Calculated properties

Within r2SCAN+rVV10, the band of the symmetric C-H stretch of CH3 bonded to N (4 modes per cell) at the reacting site after the step O-Mo(NMe2)3* → O-MoH(NMe2)2* + MeN=CH2 (earlier: Mo(NMe2)4 binds at O-H and loses NMe2 as HNMe2) on α-cristobalite SiO2(101) with 4.9 single silanols per nm² (1.6 nm² cell) (remark: not checked against measurements; the product may have lower forms) is found to have an infrared intensity (per cell, field normal to the surface) of 80 km/mol. Within PBEsol, the band of the O-H stretch of OH bonded to Si (8 modes per cell) at the reacting site before the step O-H* + HfCl4 → O-HfCl3* + HCl on Si(111) with a full monolayer of OH groups in on-top sites (simulation cell of 1.2 nm²) (remark: not checked against measurements; an idealized termination; rough, from few k-points) is found to have an infrared intensity (per cell, summed over both in-plane directions) of 500 km/mol. Within PBEsol, the band of the scissor of NH2 bonded to two Si (one mode per cell) at the reacting site before the step N-MoF5* + NH3 → N-MoF4(NH2)* + HF (earlier: MoF6 binds at N-H and loses F as HF; one surface proton had also moved) on β-Si3N4(0001) with 6.0 NH2/nm² and 6.0 NH/nm² (simulation cell of 1.5 nm²) (remark: not checked against measurements) is found to have an infrared intensity (per cell, field normal to the surface) of 10 km/mol.